First-principles data

With r2SCAN+rVV10, we obtain for SiH3(NEt2) adsorbed on Ru(0001), with a quarter layer of O in hcp hollows (2×2) (coverage 0.99 per nm², intact) (remark: at best metastable, as a reacted form is lower in r2SCAN+rVV10) a min. d(Si–Ru), adsorbate Si to surface Ru of 2.90 angstrom, a min. d(H–Ru), adsorbate H to surface Ru of 1.71 angstrom, a largest Si-H bond length change, adsorbed minus free molecule of 0.123 angstrom and a largest Si-N bond length change, adsorbed minus free molecule of -0.013 angstrom. Calculations on SiF2CH3 adsorbed at the Ru/Si-terminated (110) face of CsCl-type RuSi with rev-vdW-DF2 yield a minimum bond length from adsorbed-species silicon to surface ruthenium of 2.42 angstrom, a d(C–H) in the adsorbate of 1.10 angstrom, a d(C–Si) in the adsorbate of 1.86 angstrom and a d(Si–F) in the adsorbate of 1.63 angstrom.